First-principles data

In<sub>5</sub>As<sub>3</sub>S<sub>2</sub>O (space group Pmm2, orthorhombic)
functional: r2SCAN
mean distance from O to its 2 nearest neighbours: 1.984 Å

SrTa<sub>2</sub>S<sub>5</sub>O (space group Cm, monoclinic)
functional: r2SCAN
mean distance from O to its 2 nearest neighbours: 1.973 Å
mean distance from S to its 2 nearest neighbours: 2.444 Å

In<sub>4</sub>SOTe<sub>4</sub> (space group Imm2, orthorhombic)
functional: HSE06
mean distance from O to its 2 nearest neighbours: 1.994 Å